First-principles data

We ran LAK on r2SCAN geometries on a Zn atom (bonded to 4 O; 3.78 Å from the defect) at interstitial H (charge -1; as H on metal; nearest metals Zn at 1.7 Å, Zn at 1.7 Å, Ga at 3.3 Å, Zn at 3.5 Å and In at 3.7 Å) in underdense amorphous InGaZnO₄ of density 5.53 g/cm³ (remark: such values missed their lab check; a learned potential made the glass; usually not the lowest form at this charge) and found that its quadrupole coupling C_Q of ⁶⁷Zn is 29.2 MHz.